As measured, BaCl2 (P-62m) has a = 8.113, c = 4.675 Å (hexagonal). As measured, BaCl2 (Pnma) has a density of 3.9 g/cm³ (given as relative density).
Task: estimate the r²SCAN result for Fe2P-type barium dichloride.
Answer: density 3.914 g/cm³, mean distance to the nearest neighbour 3.157 Å, lattice constant a 8.105 Å, lattice constant c 4.658 Å and mean distance from Cl to its 4 nearest neighbours 3.229 Å

Task: estimate the PBEsol result for rhombohedral Ni3Eu (R-3m).
Answer: density 8.329 g/cm³, mean distance to the nearest neighbour 2.427 Å, lattice constant a 4.003 Å, lattice constant c 14.14 Å and mean distance from the Eu site to its 2 nearest neighbours 2.700 Å

Q: What does HSE06 give for monoclinic Cu2Ge3O8 (C2/m) (remark: not the ground state)?
A: The density is 5.866 g/cm³, the mean distance to the nearest neighbour is 1.885 Å, the lattice constant a is 9.816 Å, the lattice constant b is 5.627 Å, the lattice constant c is 4.943 Å and the mean distance from Cu to its 5 nearest neighbours is 2.038 Å.

Experimentally, In2Au (Fm-3m) has a density of 10.3 g/cm³.
Q: What does r²SCAN give for tetragonal In2Au (P4/mmm)?
A: The density is 10.19 g/cm³, the mean distance to the nearest neighbour is 2.887 Å, the lattice constant a is 3.303 Å, the lattice constant c is 6.372 Å and the mean distance from the Au site to its 12 nearest neighbours is 3.047 Å.

Task: estimate the PBEsol result for triclinic LiNa3H4Te4 (P1).
Answer: density 2.941 g/cm³, mean distance to the nearest neighbour 2.128 Å, lattice constant b 6.850 Å and mean distance from the Te site to its first shell of neighbours 1.679 Å

Task: estimate the r²SCAN result for cubic PdZnP (F-43m).
Answer: density 7.141 g/cm³, mean distance to the nearest neighbour 2.483 Å, lattice constant a 5.735 Å and mean distance from the Zn site to its 4 nearest neighbours 2.483 Å

Q: What does r²SCAN give for Mo6GaSb (Pm-3)?
A: The density is 10.09 g/cm³, the mean distance to the nearest neighbour is 2.541 Å, the lattice constant a is 5.017 Å and the mean distance from the Mo site to its 14 nearest neighbours is 2.915 Å.

Q: What does r2SCAN+D3(BJ) give for monoclinic ThMgI2Br4 (C2/m)?
A: The density is 4.551 g/cm³, the mean distance to the nearest neighbour is 2.779 Å, the lattice constant a is 7.176 Å, the lattice constant b is 11.87 Å, the lattice constant c is 7.112 Å and the β of the conventional cell is 91.36 °.

Q: What does rVV10 give for monoclinic Sn2TeS2 (C2/m)?
A: The density is 5.231 g/cm³, the mean distance to the nearest neighbour is 2.762 Å, the lattice constant a is 19.96 Å, the lattice constant b is 4.096 Å, the lattice constant c is 6.993 Å and the β of the conventional cell is 107.6 °.

Measurements on CuCN (monoclinic) find a density of 2.92 g/cm³.
Q: What does HSE06+D3 give for hexagonal copper cyanide (CuCN) (P6mm)?
A: The density is 2.753 g/cm³, the mean distance to the nearest neighbour is 1.378 Å, the lattice constant a is 3.602 Å, the lattice constant c is 4.808 Å and the mean distance from the Cu site to its 2 nearest neighbours is 1.825 Å.

Q: What does PBEsol give for trigonal RhIrCaO6 (P312)?
A: The density is 6.347 g/cm³, the mean distance to the nearest neighbour is 1.980 Å, the lattice constant a is 5.194 Å, the lattice constant c is 4.829 Å and the mean distance from the Ca site to its 6 nearest neighbours is 2.368 Å.

Task: estimate the r²SCAN result for Sr2CaZn3 (P4/mmm).
Answer: density 4.127 g/cm³, mean distance to the nearest neighbour 3.251 Å, lattice constant a 3.813 Å, lattice constant c 11.39 Å and mean distance from the Zn site to its first shell of neighbours 3.456 Å